According to r²SCAN, rhombohedral LiCrS₂ in R3m, No. 160 has an electron density-of-states effective mass of 2.91 m0, a smallest principal value of the conduction-band effective mass tensor of 0.96 m0, a heaviest principal electron mass of 4.95 m0, an interband spacing to the next-higher band at the electron band edge of 0.27 eV, a valence-band DOS effective mass of 2.92 m0 and a hole effective mass in the lightest direction of 2.47 m0.
At the r²SCAN level, Nb3Cd in Pm-3n shows a volumetric mass density of 8.82 g/cm3, a cohesion energy of 4.93 eV per atom and an electronic DOS g(E_F) of 1.307 per eV per atom.
At the HSE level, rhombohedral NaBiTi₂O₆ in R32, No. 155 shows a net magnetization of 0.0 Bohr magnetons per atom.
According to r²SCAN, Li11N2S2 in R-3m has an E_form of -0.8 eV per atom.
At the r²SCAN level, orthorhombic CaAu₂ in Imma, No. 74 shows a total solar absorptance of a smooth, flat surface of 40 %, a plasmonic quality factor −ε_1/ε_2 at 633 nm of 0.16, a reflectance at 633 nm of 48 %, a daylight transmittance at a film thickness of 10 nm of 36 %, a reflectance difference between polarizations at 633 nm of 38 points and a ratio of the two largest principal plasma energies (smaller/larger) of 0.89.
According to r²SCAN, tetragonal Li₂Tl₂In in I4/mmm, No. 139 has a V/N of 22 Å³ per atom.
According to r²SCAN, orthorhombic ThGeO₄ in Cmcm, No. 63 (remark: without LO-TO splitting) has a highest optical phonon frequency at Γ of 810 cm⁻¹.
According to r²SCAN, rhombohedral Li₅ZnAlSn in R3m, No. 160 has a V/N of 16 Å³ per atom.